DFT results

compound & method & C-Si distance in the transition state (breaking bond) [Å] & magnitude of the transition state's imaginary frequency (rigid slab) [cm-1] & net Bader charge on the adsorbate in the transition state [e] & zero-point correction to the forward barrier [eV] \\
\hline
elementary step cyclo[C(CH₂CH₃)(SiI)CHCHCHCH]* → C5H4Et* + SiI* on the silicon-terminated NiSi₂(111) surface & rev-vdW-DF2 & 2.59 & 51 & -0.45 & -0.03 \\